Computed values

Task: estimate the LDA result for a bilayer of GaSe-type GaInS2 (S-In-Ga-S from the bottom) on GaSe-type GaInS2 (S-Ga-In-S from the bottom) sliding from AbbA BaaB to AbbA CbbC stacking (stacking notation starts at the bottom, capitals mark anions) (remark: not checked against measurements).
Answer: a (fixed at the monolayer value) 3.660 Å, sliding barrier height leaving AbbA BaaB stacking 16.71 meV per unit cell, sliding barrier per area (out of AbbA BaaB stacking) 1.440 meV/Å², ΔE_slide from AbbA CbbC stacking 10.88 meV per unit cell and peak interlayer shear stress (out of AbbA BaaB stacking) 305 MPa